Calculated properties

Compound & Space group & System & Theory & Result \\
\hline
Ag3In4 & I4/mmm & +1.5% biaxial strain in the (001) plane & PBE+D3(BJ) & density of states within about 0.2 eV of the Fermi level 0.330 states/eV per atom \\
SrMnSi & P4/nmm & keeping the CaMnSi lattice & DFT (PBEsol) & density of states within about 0.2 eV of the Fermi level 0.915 states/eV per atom; spin polarisation near the Fermi level -19.15 %; largest spin moment on one atom 1.803 μB \\
RhPd & P4/mmm & - & DFT-LDA & density of states within about 0.2 eV of the Fermi level 1.744 states/eV per atom; mean Fermi velocity 3.622 10⁵ m/s \\
B2 AuZn & - & - & DFT (PBE) & density of states within about 0.2 eV of the Fermi level 0.237 states/eV per atom \\